CdZnO2 (space group P4/mmm, #123); r²SCAN; V/N: 12 Å³ per atom